Computed values

When the initial uptake of HfCl4 with no inhibitor on pristine Pt(111) compared to a-SiO₂ with a surface OH density of 4.1 per nm² (p_precursor = 10 Pa) is calculated with transition-state theory on rev-vdW-DF2//r2SCAN+rVV10 (no better than guessing on published processes) (remark: this method missed its lab check on sticking probabilities; first steps on ideal surfaces, not a film's selectivity; one patch of a glass that a learned potential made; the slab has a lower form; this approach missed its lab check on selectivity; uptake on Pt(111) may be too high), the log10 of the relative uptake rate on Pt(111) versus SiO₂ at 150 °C is -0.3.